Computed values

Al<sub>7</sub>Ni<sub>5</sub>Y [#44] by r2SCAN -> rms group velocity of electrons at the Fermi energy 3.46 10⁵ m/s, a-axis plasma frequency 2.14 eV, Drude plasma frequency for E ∥ b 2.09 eV, plasma frequency along the c axis 3.51 eV